Relaxed structures from a DFT study of interstitial Ta in MgZnO2 (Pmc21)

They can include metastable forms and reference structures, such as a clean host or a free molecule. Learned potentials proposed many of the starting structures, and made any amorphous part.

A periodic cell (Mg16O32TaZn16, charge +1, atomic moments summing to 1.2 μB), relaxed in r2SCAN with forces of up to 0.45 eV/Å left:
65
Lattice="-6.5291 5.614 5.1527 -6.5291 5.614 -5.1527 -6.5291 -5.614 5.1527" pbc="T T T"
Mg -6.307 4.652 -2.965
O -8.149 3.877 -2.833
O -4.913 3.781 -1.959
O -9.731 6.349 -1.925
Zn -8.147 4.961 -1.238
Mg -9.775 0.972 -0.063
Mg -6.523 0.972 -0.062
O -8.15 2.15 -0.059
Mg -13.035 1.114 0.015
Mg -3.26 1.112 0.014
Zn -11.413 3.725 0.025
Zn -4.874 3.729 0.027
Zn -11.166 9.275 0.032
Mg -13.01 6.545 0.091
Mg -9.774 6.465 0.156
O -12.913 10.361 0.217
O -11.363 1.865 0.644
O -4.932 1.866 0.64
O -13.023 4.664 0.613
O -11.374 7.445 0.633
Ta -8.146 3.768 1.013
O -9.902 4.594 1.102
O -6.39 4.594 1.105
Mg -3.46 -0.961 2.186
Zn -11.435 1.821 2.631
Zn -4.862 1.826 2.626
Mg -16.265 4.632 2.564
Mg -13.088 4.63 2.564
Zn -14.672 7.501 2.604
Zn -11.436 7.511 2.609
Mg -9.761 -0.947 2.664
Mg -6.532 -0.946 2.662
Zn -14.675 1.884 2.662
Zn -8.148 1.762 2.88
O -8.15 3.951 3.111
O -16.312 6.504 3.121
O -13.038 6.502 3.123
O -8.146 -1.845 3.228
O -4.853 -1.833 3.192
O -13.093 0.734 3.229
O -14.677 3.734 3.23
O -11.578 3.651 3.245
O -4.718 3.654 3.246
Mg -9.978 4.741 3.19
Mg -6.321 4.739 3.192
O -9.792 6.673 3.231
O -9.828 0.904 3.284
O -6.466 0.905 3.283
Zn -8.145 -1.856 5.19
Mg -9.811 0.931 5.245
Zn -14.68 3.748 5.215
Zn -11.664 3.651 5.184
Mg -13.051 0.849 5.31
Zn -8.15 3.742 5.332
O -9.919 4.745 5.368
O -8.146 1.823 5.657
O -8.148 -3.735 5.842
O -9.795 -0.948 5.766
O -11.45 1.825 5.787
O -14.677 1.853 5.772
O -16.251 4.782 5.852
O -13.104 4.779 5.85
Zn -14.672 1.91 7.751
Zn -11.387 1.896 7.761
O -13.028 1.058 8.385

A periodic cell (Mg16O32TaZn16, charge +3), relaxed in r2SCAN with forces of up to 0.56 eV/Å left:
65
Lattice="-6.5291 5.614 5.1527 -6.5291 5.614 -5.1527 -6.5291 -5.614 5.1527" pbc="T T T"
Mg -6.286 4.649 -2.964
O -8.145 3.854 -2.825
O -4.903 3.778 -1.953
O -9.712 6.352 -1.931
Zn -8.148 5.052 -1.287
Mg -9.797 0.942 -0.022
Mg -6.497 0.939 -0.023
Mg -3.243 1.101 -0.009
Zn -11.451 3.721 0.022
Zn -4.846 3.715 0.025
Zn -11.171 9.264 0.007
Mg -12.966 6.53 0.076
Mg -9.785 6.501 0.159
O -12.923 10.347 0.202
O -8.146 2.031 0.399
O -11.384 1.861 0.631
O -4.91 1.856 0.632
O -13.034 4.677 0.625
O -11.383 7.462 0.655
Ta -8.148 3.81 0.914
O -9.896 4.608 1.042
O -6.398 4.607 1.042
Mg -3.476 -0.966 2.187
Zn -14.678 7.487 2.517
Zn -11.467 1.835 2.608
Zn -4.84 1.836 2.608
Zn -14.681 1.936 2.635
Mg -16.263 4.661 2.576
Mg -13.087 4.662 2.577
Zn -11.426 7.504 2.634
Mg -9.757 -0.947 2.653
Mg -6.538 -0.944 2.653
O -8.147 3.795 2.973
O -8.147 -1.837 3.233
O -4.863 -1.833 3.197
O -13.119 0.739 3.222
O -9.85 0.924 3.246
O -6.459 0.928 3.246
Zn -8.157 1.772 3.234
O -11.573 3.661 3.227
O -4.721 3.662 3.225
O -14.676 3.761 3.235
Mg -9.958 4.713 3.157
Mg -6.336 4.715 3.157
O -16.273 6.552 3.155
O -13.08 6.553 3.155
O -9.778 6.641 3.206
Mg -6.521 -4.509 5.142
Zn -8.145 -1.853 5.191
Mg -9.857 0.911 5.229
Zn -11.648 3.644 5.163
Zn -14.676 3.747 5.214
Mg -13.04 0.886 5.312
Zn -8.139 3.784 5.4
O -9.892 4.726 5.353
O -8.148 1.83 5.514
O -8.147 -3.731 5.832
O -9.79 -0.943 5.776
O -11.44 1.842 5.807
O -14.677 1.857 5.765
O -16.264 4.749 5.844
O -13.084 4.745 5.843
Zn -14.675 1.928 7.743
Zn -11.395 1.893 7.782
O -13.042 1.029 8.357

A periodic cell (Mg16O32TaZn16, charge +4, atomic moments summing to 0.7 μB), relaxed in r2SCAN with forces of up to 0.24 eV/Å left:
65
Lattice="-6.5291 5.614 5.1527 -6.5291 5.614 -5.1527 -6.5291 -5.614 5.1527" pbc="T T T"
Mg -6.529 4.645 -2.665
Mg -9.767 4.605 -2.525
O -8.104 3.784 -1.969
O -4.905 3.809 -1.967
O -9.758 6.449 -1.682
Mg -3.377 0.684 -0.341
Zn -11.429 3.739 0.043
Zn -8.131 3.696 -0.002
Zn -5.001 3.839 -0.041
Mg -13.061 6.611 0.048
Zn -11.422 9.383 0.029
Mg -6.468 1.024 0.088
Mg -9.785 1.05 0.076
O -13.063 10.336 0.529
O -11.489 1.853 0.598
O -4.715 1.87 0.623
O -9.765 4.553 0.634
Mg -9.892 6.462 0.578
O -11.469 7.54 0.624
O -8.115 1.845 0.679
O -6.548 4.63 0.733
O -13.024 4.74 0.676
Mg -9.846 -0.893 2.565
Mg -6.418 -0.901 2.567
Zn -8.173 1.825 2.646
Zn -11.361 1.891 2.555
Mg -9.757 4.441 2.556
Mg -12.962 4.741 2.641
Zn -14.636 7.513 2.629
Zn -11.538 7.576 2.585
Zn -4.936 1.841 2.744
Mg -6.514 4.508 2.711
Mg -16.29 4.802 2.737
O -9.836 6.445 2.812
O -8.136 -1.763 2.968
O -13.183 0.98 2.986
O -4.883 -1.829 3.233
O -9.83 0.914 3.249
O -6.512 0.913 3.236
O -11.428 3.711 3.22
O -4.784 3.721 3.19
O -8.152 3.68 3.271
O -14.604 3.801 3.344
O -16.266 6.616 3.28
O -13.023 6.569 3.289
Ta -14.703 1.887 3.477
Zn -7.965 -1.629 4.916
Mg -6.525 -4.668 5.05
O -8.277 -3.732 5.086
Mg -9.787 0.927 5.213
Zn -11.372 3.658 5.19
Zn -8.169 3.68 5.238
O -14.69 1.914 5.438
Zn -14.634 4.055 5.509
O -9.719 -1.034 5.845
O -11.381 1.832 5.834
O -8.17 1.813 5.817
O -9.784 4.673 5.81
O -16.358 4.762 5.758
O -12.913 4.752 5.778
Mg -13.034 0.925 5.996
Zn -9.504 -2.972 6.384
Zn -11.296 1.957 7.823
O -13.051 0.906 8.096
Zn -14.747 1.922 8.134

A periodic cell (Mg40O80TaZn40, charge +3), relaxed in r2SCAN:
161
Lattice="13.0582 0 0 6.5291 5.614 -10.3053 6.5291 11.228 5.1527" pbc="T T T"
Zn 16.724 8.142 -9.007
Mg 6.496 4.613 -7.845
Mg 16.324 4.572 -7.767
Mg 9.782 4.652 -7.758
Zn 8.23 7.526 -7.811
Mg 13.067 4.635 -7.733
Zn 11.421 7.466 -7.735
Mg 9.803 10.257 -7.744
Mg 13.065 10.266 -7.739
Mg 19.641 10.321 -7.689
Zn 14.682 7.501 -7.632
Mg 16.345 10.31 -7.586
O 19.416 6.61 -7.384
O 9.762 6.537 -7.161
O 13.094 6.536 -7.167
O 11.435 9.348 -7.172
O 13.049 12.14 -7.188
O 22.866 12.135 -7.196
O 21.222 9.345 -7.131
O 14.698 9.378 -7.081
O 16.332 12.165 -7.102
O 19.595 12.156 -7.095
Ta 17.89 7.493 -6.842
O 18.073 9.426 -6.812
O 16.378 6.325 -6.726
Zn 24.479 14.94 -5.267
Zn 4.886 3.696 -5.174
Zn 11.413 3.749 -5.171
Zn 14.695 3.694 -5.188
Zn 8.12 3.765 -5.229
Mg 9.764 6.577 -5.198
Mg 13.016 6.578 -5.193
Zn 11.418 9.35 -5.169
Mg 13.047 12.198 -5.198
Mg 22.868 12.183 -5.205
Zn 21.219 14.937 -5.186
Zn 14.678 14.988 -5.197
Zn 8.199 9.372 -5.136
Zn 14.648 9.383 -5.077
Mg 19.612 12.226 -5.12
Mg 16.301 12.258 -5.12
Zn 17.966 14.978 -5.133
O 17.882 7.523 -4.796
Mg 16.177 6.416 -4.678
Zn 17.969 9.625 -4.703
O 9.749 4.712 -4.63
O 13.085 4.712 -4.649
O 11.393 7.465 -4.58
O 9.813 10.323 -4.567
O 13.019 10.333 -4.571
O 11.422 13.1 -4.613
O 14.652 13.121 -4.584
O 21.259 13.087 -4.572
O 13.016 15.934 -4.642
O 16.311 15.916 -4.575
O 19.623 15.916 -4.553
O 22.867 15.897 -4.58
O 6.489 4.666 -4.511
O 8.183 7.508 -4.511
O 14.609 7.498 -4.525
O 16.247 10.381 -4.473
O 17.965 13.09 -4.547
O 16.321 4.536 -4.421
Mg 6.539 6.568 -4.356
O 19.691 10.365 -4.448
Zn 8.115 1.847 -2.692
Mg 9.773 4.65 -2.686
Mg 13.097 4.668 -2.706
Zn 4.908 1.804 -2.579
Zn 14.703 1.837 -2.621
Zn 11.43 1.854 -2.575
Zn 11.416 7.457 -2.587
Mg 9.828 10.291 -2.592
Mg 13.012 10.287 -2.604
Zn 11.424 13.092 -2.627
Zn 14.664 13.125 -2.593
Zn 17.955 13.123 -2.551
Zn 21.241 13.084 -2.578
Mg 6.514 4.493 -2.549
Mg 16.312 4.498 -2.479
Zn 8.331 7.545 -2.501
Zn 14.561 7.514 -2.534
Mg 19.669 10.336 -2.473
Mg 16.248 10.356 -2.47
O 11.439 3.813 -2.195
O 6.511 6.507 -2.211
Zn 17.875 7.514 -2.231
O 16.271 6.473 -2.111
O 17.958 9.406 -2.125
O 8.197 3.712 -2.003
O 14.626 3.71 -1.968
O 13.024 6.481 -1.952
O 11.421 9.328 -1.992
O 8.212 9.377 -1.956
O 14.639 9.371 -2.013
O 9.815 12.146 -1.98
O 13.044 12.148 -2.012
O 16.301 12.222 -1.954
O 11.435 14.977 -2.001
O 14.646 15.032 -2.046
O 17.946 15.015 -2.006
O 21.229 14.97 -2.01
O 4.904 3.678 -1.917
O 9.813 6.458 -1.924
O 19.593 12.195 -1.946
Mg 9.719 0.713 -0.397
Zn 11.604 3.867 -0.298
Mg 13.034 0.935 -0.139
O 11.307 1.868 -0.128
Zn 8.14 3.742 -0.064
Mg 6.57 6.523 -0.094
Mg 3.266 0.938 -0.019
Mg 6.559 0.94 0.026
Zn 14.665 3.706 -0.009
Mg 9.829 6.493 0.048
Mg 16.264 6.514 -0.044
Mg 13.046 6.559 0.013
Zn 8.216 9.336 0.036
Zn 11.422 9.328 0.003
Zn 14.613 9.337 -0.032
Zn 17.971 9.378 -0.04
Mg 9.811 12.16 -0.007
Mg 13.037 12.165 -0.05
Mg 16.311 12.223 0.031
Mg 19.585 12.203 0.025
Zn 4.889 3.698 0.051
O 17.954 7.43 0.368
O 16.306 10.267 0.41
O 8.174 7.411 0.535
O 19.596 10.278 0.513
O 14.639 13.121 0.507
O 1.59 1.825 0.552
O 4.914 1.823 0.6
O 8.314 1.821 0.576
O 3.243 4.662 0.576
O 6.555 4.676 0.569
O 11.425 7.443 0.616
O 14.684 7.456 0.556
O 9.816 10.293 0.617
O 13.041 10.307 0.606
O 11.437 13.061 0.597
O 17.956 13.112 0.573
O 21.241 13.063 0.562
O 9.87 4.555 0.679
O 13.053 4.684 0.658
Mg 16.305 10.154 2.368
Zn 4.905 7.435 2.459
Zn 8.163 7.468 2.547
Mg 6.536 10.229 2.497
Zn 11.44 7.512 2.603
Zn 14.685 7.47 2.561
Mg 9.803 10.264 2.586
Mg 13.062 10.275 2.58
O 16.262 12.033 2.849
O 17.94 9.318 3.032
O 8.16 9.34 3.112
O 14.701 9.348 3.125
O 19.613 12.09 3.051
O 11.439 9.376 3.182
O 9.795 12.136 3.176
O 13.087 12.142 3.214

A periodic cell (Mg40O80TaZn40, charge +1), relaxed in r2SCAN with forces of up to 0.25 eV/Å left:
161
Lattice="13.0582 0 0 6.5291 5.614 -10.3053 6.5291 11.228 5.1527" pbc="T T T"
Mg 9.813 4.665 -7.789
Mg 13.041 4.663 -7.787
Zn 17.963 7.495 -7.77
Mg 6.545 4.658 -7.694
Mg 16.308 4.659 -7.694
Zn 11.443 7.239 -7.67
Zn 8.231 7.483 -7.743
Zn 14.629 7.484 -7.744
Mg 16.346 10.261 -7.719
Mg 19.568 10.263 -7.717
O 6.547 6.569 -7.221
O 16.316 6.572 -7.224
O 11.426 9.718 -7.201
Mg 9.599 10.412 -7.203
Mg 13.255 10.412 -7.206
O 17.957 9.363 -7.125
O 16.333 12.134 -7.126
O 19.573 12.136 -7.127
O 9.752 6.459 -7.007
O 13.119 6.451 -6.996
O 14.806 9.31 -7.008
O 21.108 9.309 -7.008
O 13.106 12.31 -7.001
O 22.799 12.311 -6.999
Zn 8.264 3.705 -5.281
Zn 14.581 3.711 -5.283
Mg 6.539 6.617 -5.273
Mg 16.317 6.618 -5.276
Zn 11.422 3.729 -5.159
Mg 16.349 12.194 -5.15
Mg 19.561 12.193 -5.151
Zn 17.953 14.999 -5.199
Zn 4.895 3.747 -5.122
Mg 9.771 6.531 -5.065
Mg 13.085 6.53 -5.056
Zn 11.426 9.348 -5.114
Zn 17.954 9.359 -5.146
Zn 14.729 15.036 -5.146
Zn 21.172 15.038 -5.146
Zn 24.479 15.032 -5.1
Zn 8.057 9.305 -5.032
Zn 14.802 9.304 -5.032
Mg 13.082 12.318 -5.032
Mg 22.827 12.321 -5.029
O 6.646 4.733 -4.84
O 16.204 4.733 -4.842
O 9.765 10.342 -4.689
O 13.089 10.339 -4.69
O 11.427 7.487 -4.577
O 17.957 7.455 -4.572
O 14.764 13.146 -4.559
O 17.955 13.135 -4.567
O 21.145 13.147 -4.559
O 16.374 16.04 -4.602
O 19.53 16.042 -4.6
O 9.806 4.66 -4.493
O 13.039 4.658 -4.49
O 8.134 7.439 -4.483
O 14.724 7.44 -4.481
O 16.368 10.337 -4.487
O 19.546 10.335 -4.489
O 11.427 13.15 -4.501
O 13.083 15.935 -4.531
O 22.821 15.935 -4.53
Mg 6.725 4.639 -2.929
Mg 16.121 4.641 -2.931
O 4.894 3.9 -2.793
Zn 4.893 1.916 -2.649
Zn 8.18 1.856 -2.626
Zn 14.667 1.86 -2.628
Zn 11.422 7.462 -2.563
Zn 17.956 7.464 -2.597
Mg 9.77 10.254 -2.644
Mg 13.082 10.252 -2.646
Zn 14.746 13.068 -2.581
Zn 17.961 13.104 -2.575
Zn 21.172 13.072 -2.58
Zn 11.424 1.854 -2.55
Mg 9.815 4.627 -2.538
Mg 13.033 4.627 -2.537
Zn 8.132 7.438 -2.501
Zn 14.72 7.439 -2.5
Mg 16.355 10.257 -2.523
Mg 19.557 10.257 -2.525
Zn 11.433 13.117 -2.503
O 11.425 9.369 -2.089
O 9.768 12.114 -2.051
O 14.738 14.956 -2.084
O 21.174 14.957 -2.085
O 8.152 3.747 -1.974
O 14.696 3.749 -1.972
O 9.794 6.51 -1.961
O 13.054 6.512 -1.963
O 8.151 9.336 -2.009
O 14.701 9.338 -2.009
O 13.091 12.112 -2.05
O 11.427 14.993 -1.994
O 17.955 14.985 -1.995
O 11.424 3.733 -1.95
O 6.501 6.385 -1.915
O 16.352 6.385 -1.915
O 17.956 9.294 -1.932
O 16.358 12.122 -1.948
O 19.561 12.122 -1.948
Zn 4.89 4.988 -1.212
O 4.891 2.275 -0.264
Mg 3.293 1.032 -0.155
Mg 6.496 1.035 -0.15
Zn 11.426 9.357 -0.075
Mg 9.777 12.164 -0.06
Mg 13.075 12.163 -0.059
Mg 9.776 0.956 0.026
Mg 13.078 0.956 0.024
Zn 8.203 3.72 -0.005
Zn 11.429 3.745 0.017
Zn 14.649 3.723 -0.001
Mg 9.795 6.568 0.016
Mg 13.056 6.572 0.014
Zn 8.146 9.334 -0.002
Zn 14.707 9.338 -0.003
Mg 16.342 12.163 0.015
Mg 19.57 12.164 0.015
Zn 17.956 9.321 0.071
Mg 6.513 6.498 0.159
Mg 16.34 6.498 0.16
O 9.789 10.281 0.528
O 13.062 10.281 0.53
O 11.427 13.039 0.459
O 14.703 13.085 0.542
O 21.209 13.09 0.54
O 1.683 1.87 0.57
O 8.112 1.868 0.57
O 11.429 1.868 0.556
O 9.785 4.695 0.613
O 13.07 4.699 0.614
O 8.149 7.444 0.603
O 14.704 7.446 0.601
O 11.425 7.484 0.565
O 16.321 10.293 0.621
O 19.591 10.293 0.62
O 17.956 13.081 0.613
O 17.955 7.462 0.719
Ta 4.899 3.697 1.041
O 3.159 4.571 1.074
O 6.636 4.574 1.07
Mg 9.809 10.283 2.501
Mg 13.04 10.284 2.503
Zn 8.211 7.547 2.61
Zn 11.421 7.491 2.563
Zn 14.637 7.547 2.606
Mg 6.538 10.288 2.603
Mg 16.311 10.288 2.604
Zn 4.893 7.541 2.706
O 9.782 12.153 3.04
O 13.062 12.155 3.043
O 11.424 9.373 3.119
O 8.195 9.418 3.163
O 14.654 9.418 3.163
O 17.954 9.434 3.212
O 16.309 12.161 3.197
O 19.598 12.161 3.195

A periodic cell (Mg40O80TaZn40, charge +5), relaxed in r2SCAN with forces of up to 0.11 eV/Å left:
161
Lattice="13.0582 0 0 6.5291 5.614 -10.3053 6.5291 11.228 5.1527" pbc="T T T"
Mg 16.274 6.647 -9.474
Mg 19.638 6.646 -9.465
Zn 11.428 7.533 -7.712
Zn 8.399 7.609 -7.654
Zn 14.457 7.602 -7.656
Mg 13.016 10.348 -7.749
Mg 9.833 10.353 -7.748
Mg 16.263 10.351 -7.693
Mg 19.645 10.354 -7.693
Mg 6.622 4.585 -7.567
Mg 16.231 4.582 -7.572
Mg 9.863 4.664 -7.614
Mg 12.988 4.663 -7.613
Zn 17.955 7.607 -7.49
O 16.291 6.549 -7.356
O 6.564 6.551 -7.352
O 17.955 9.469 -7.206
O 11.423 9.404 -7.117
O 14.64 9.435 -7.13
O 21.269 9.439 -7.127
O 13.012 12.229 -7.117
O 16.308 12.21 -7.126
O 19.606 12.211 -7.124
O 22.9 12.236 -7.117
O 9.849 6.522 -7.024
O 13.004 6.521 -7.023
Mg 16.271 6.587 -5.25
Zn 4.895 3.706 -5.153
Mg 6.582 6.586 -5.249
Zn 17.959 9.401 -5.184
Mg 9.805 12.145 -5.156
Mg 13.05 12.143 -5.155
Mg 16.332 12.173 -5.169
Mg 19.582 12.177 -5.168
Zn 17.954 15.01 -5.166
Zn 8.206 3.741 -5.101
Zn 14.65 3.745 -5.101
Mg 9.829 6.569 -5.054
Mg 13.022 6.569 -5.053
Zn 8.213 9.366 -5.145
Zn 11.423 9.353 -5.128
Zn 14.638 9.366 -5.148
Zn 11.427 3.729 -5.022
Zn 14.985 14.851 -4.964
Zn 20.925 14.855 -4.963
O 17.956 7.455 -4.791
O 6.527 4.702 -4.69
O 16.326 4.705 -4.686
O 8.162 7.477 -4.586
O 14.69 7.477 -4.587
O 16.313 10.294 -4.643
O 19.6 10.298 -4.641
O 17.955 13.125 -4.614
O 13.09 15.912 -4.566
O 22.821 15.913 -4.568
O 9.815 4.668 -4.469
O 13.038 4.669 -4.468
O 11.425 7.498 -4.476
O 9.802 10.308 -4.499
O 13.048 10.306 -4.501
O 11.428 13.01 -4.484
O 14.674 13.03 -4.541
O 21.24 13.033 -4.541
Zn 24.485 14.882 -4.379
O 16.396 15.994 -4.423
O 19.512 15.995 -4.423
Zn 17.955 7.395 -2.762
Mg 16.311 10.25 -2.7
Mg 19.599 10.252 -2.698
Zn 17.956 13.114 -2.663
Zn 8.191 1.841 -2.564
Zn 14.661 1.841 -2.564
Mg 6.538 4.641 -2.65
Mg 16.31 4.642 -2.648
Zn 8.146 7.5 -2.584
Zn 14.7 7.502 -2.587
Zn 14.658 13.049 -2.585
Zn 21.259 13.052 -2.585
Zn 4.895 1.862 -2.544
Mg 9.782 4.699 -2.492
Mg 13.065 4.7 -2.49
Zn 11.423 7.514 -2.495
Mg 9.78 10.24 -2.534
Mg 13.07 10.24 -2.536
Zn 11.425 12.902 -2.463
O 17.955 9.318 -2.193
O 11.426 14.938 -2.153
O 4.894 3.758 -2.053
O 6.51 6.519 -2.05
O 16.338 6.522 -2.05
O 16.336 12.116 -2.118
O 19.578 12.119 -2.119
O 8.166 3.713 -2.001
O 14.682 3.714 -1.999
O 14.771 14.921 -1.954
O 21.14 14.923 -1.954
O 9.761 6.577 -1.936
O 13.086 6.578 -1.937
O 8.108 9.382 -1.948
O 11.425 9.396 -1.917
O 14.742 9.383 -1.948
O 9.763 12.109 -1.893
O 13.09 12.11 -1.894
O 11.424 3.877 -1.824
O 17.954 14.893 -1.838
Zn 11.43 2.034 -1.507
Zn 17.959 9.159 -0.317
Mg 16.198 12.294 -0.238
Mg 19.716 12.297 -0.24
Mg 6.53 6.563 -0.067
Mg 16.324 6.564 -0.068
Mg 3.289 0.99 0.018
Mg 6.501 0.991 0.016
Zn 4.89 3.774 -0.046
Zn 8.116 3.782 -0.008
Zn 14.727 3.782 -0.003
Mg 9.756 6.658 0.039
Mg 13.095 6.658 0.039
Zn 8.158 9.379 0.017
Zn 14.698 9.375 0.017
Zn 11.428 9.387 0.055
Mg 9.795 12.169 0.069
Mg 13.058 12.168 0.068
Zn 11.42 4.047 0.211
O 11.427 1.948 0.537
O 17.957 7.486 0.544
O 4.896 1.911 0.607
O 8.088 1.92 0.648
O 3.284 4.734 0.589
O 6.503 4.732 0.588
O 9.704 4.776 0.642
O 13.138 4.775 0.643
O 8.088 7.542 0.613
O 11.426 7.502 0.615
O 14.764 7.54 0.614
O 16.537 10.452 0.563
O 19.381 10.455 0.565
O 17.957 12.851 0.593
O 11.427 13.09 0.595
O 14.694 13.089 0.612
O 21.219 13.092 0.612
O 1.704 1.921 0.652
O 9.748 10.307 0.652
O 13.108 10.306 0.651
Ta 17.956 11.2 1.683
Zn 4.901 7.534 2.511
Zn 8.142 7.516 2.595
Zn 11.428 7.522 2.603
Zn 14.71 7.521 2.596
Mg 9.779 10.274 2.61
Mg 13.07 10.275 2.609
O 17.957 9.615 2.959
O 16.54 12.006 2.979
O 19.374 12.007 2.977
O 11.425 9.415 3.186
O 9.756 12.149 3.198
O 13.094 12.151 3.196
O 8.242 9.341 3.358
O 14.608 9.346 3.358
Mg 6.621 10.207 3.737
Mg 16.234 10.205 3.734

A periodic cell (Mg40O80TaZn40, charge +2, atomic moments summing to 0.8 μB), relaxed in r2SCAN with forces of up to 0.21 eV/Å left:
161
Lattice="13.0582 0 0 6.5291 5.614 -10.3053 6.5291 11.228 5.1527" pbc="T T T"
Mg 9.772 4.648 -7.758
Mg 13.063 4.658 -7.836
Zn 8.143 7.452 -7.763
Zn 17.975 7.463 -7.755
Mg 6.533 4.658 -7.738
Mg 16.365 4.66 -7.718
Zn 11.35 7.519 -7.677
Zn 14.765 7.508 -7.678
Mg 9.785 10.249 -7.71
Mg 16.305 10.23 -7.714
Mg 19.59 10.201 -7.743
Mg 13.049 10.286 -7.722
O 13.054 6.532 -7.295
O 21.217 9.326 -7.155
O 13.05 12.179 -7.156
O 6.527 6.518 -7.111
O 9.762 6.498 -7.142
O 16.358 6.516 -7.119
O 17.948 9.344 -7.149
O 11.425 9.389 -7.136
O 14.667 9.377 -7.132
O 16.213 12.1 -7.066
O 22.916 12.13 -7.112
O 19.614 12.057 -7.023
Mg 13.051 6.55 -5.295
Zn 11.412 3.745 -5.227
Zn 14.696 3.766 -5.211
Mg 9.776 6.561 -5.187
Mg 16.335 6.563 -5.168
Zn 8.132 9.301 -5.176
Zn 17.961 9.307 -5.171
Zn 14.677 9.361 -5.153
Mg 13.053 12.22 -5.195
Zn 14.683 14.979 -5.178
Zn 24.513 14.988 -5.173
Zn 4.907 3.764 -5.128
Zn 8.161 3.792 -5.141
Mg 6.524 6.563 -5.135
Zn 11.415 9.37 -5.149
Mg 9.849 12.183 -5.135
Mg 16.245 12.161 -5.095
Zn 17.925 14.938 -5.072
Mg 19.609 12.099 -5.043
Zn 21.34 14.926 -5.042
O 19.595 16 -4.768
O 13.048 4.695 -4.655
O 14.666 7.449 -4.66
O 11.437 7.454 -4.676
O 9.743 10.314 -4.651
O 9.822 4.708 -4.564
O 16.307 4.702 -4.559
O 16.341 10.292 -4.608
O 13.055 10.355 -4.623
O 17.945 13.061 -4.635
O 21.238 13.055 -4.565
O 13.075 15.933 -4.566
O 16.344 15.917 -4.595
O 6.528 4.704 -4.517
O 8.167 7.446 -4.538
O 17.944 7.451 -4.53
O 19.577 10.24 -4.52
O 11.447 13.113 -4.539
O 14.657 13.114 -4.529
O 22.891 15.947 -4.535
Mg 13.05 4.598 -2.691
Zn 14.654 7.435 -2.695
Zn 11.429 7.453 -2.708
Mg 9.681 10.316 -2.715
Mg 13.042 10.294 -2.675
Mg 16.377 10.284 -2.673
Zn 11.412 1.858 -2.612
Zn 14.711 1.859 -2.611
Mg 9.826 4.701 -2.585
Mg 16.287 4.7 -2.58
Zn 8.179 7.46 -2.551
Mg 19.568 10.223 -2.565
Zn 17.941 13.07 -2.578
Zn 21.231 13.089 -2.552
Zn 4.903 1.957 -2.521
Zn 8.17 1.969 -2.542
Mg 6.526 4.69 -2.542
Zn 17.928 7.462 -2.545
Zn 11.472 13.089 -2.54
Zn 14.635 13.092 -2.533
O 11.336 9.388 -2.322
O 14.716 9.363 -2.237
O 13.038 6.481 -2.06
O 17.968 14.972 -2.1
O 21.216 14.993 -2.077
O 11.431 3.741 -2.013
O 14.678 3.744 -2.019
O 4.857 3.848 -1.965
O 8.195 3.853 -1.968
O 8.152 9.357 -2.006
O 17.931 9.356 -1.988
O 9.806 12.143 -1.996
O 16.308 12.134 -2.007
O 19.581 12.126 -2.025
O 11.447 14.966 -1.969
O 14.687 14.975 -1.986
O 6.522 6.564 -1.947
O 9.856 6.57 -1.922
O 16.243 6.573 -1.919
O 13.056 12.078 -1.84
O 6.537 1.288 -1.659
Zn 14.804 9.537 -0.353
Zn 11.289 9.61 -0.438
Mg 13.045 6.345 -0.143
Mg 3.268 0.961 -0.033
Mg 9.802 0.972 -0.017
Mg 13.061 0.954 -0.046
Zn 11.403 3.702 -0.025
Zn 14.716 3.695 -0.031
Zn 4.849 3.829 0.013
Zn 8.187 3.817 0.009
Mg 6.518 6.592 0.017
Mg 9.838 6.598 0.049
Mg 16.249 6.626 0.048
Zn 8.127 9.367 -0.035
Zn 17.969 9.372 -0.019
Mg 9.793 12.248 -0.017
Mg 16.315 12.227 -0.018
Mg 19.588 12.191 -0.031
Mg 13.076 12.221 0.158
Mg 6.523 1.225 0.293
O 9.756 10.348 0.511
O 16.306 10.318 0.541
O 17.96 13.1 0.539
O 21.207 13.118 0.542
O 1.632 1.83 0.558
O 11.441 1.841 0.569
O 13.068 4.6 0.602
O 6.521 4.722 0.612
O 9.842 4.737 0.628
O 3.19 4.767 0.626
O 8.185 7.493 0.577
O 17.909 7.497 0.577
O 19.577 10.322 0.585
O 11.417 13.116 0.638
O 14.721 13.152 0.618
O 4.786 1.965 0.652
O 8.264 1.955 0.656
O 14.449 7.574 0.717
O 11.593 7.367 0.808
Ta 12.909 8.822 1.297
O 13.294 10.7 1.412
Mg 9.862 10.274 2.485
Mg 16.279 10.278 2.53
Zn 4.916 7.525 2.554
Zn 8.131 7.517 2.551
Mg 6.547 10.284 2.558
Zn 11.36 7.255 2.931
Zn 14.745 7.387 2.862
O 11.6 9.3 2.998
O 8.221 9.393 3.132
O 17.939 9.401 3.138
O 9.829 12.124 3.144
O 19.591 12.155 3.135
O 14.686 9.313 3.247
O 16.296 12.139 3.158
Mg 13.17 10.615 3.411
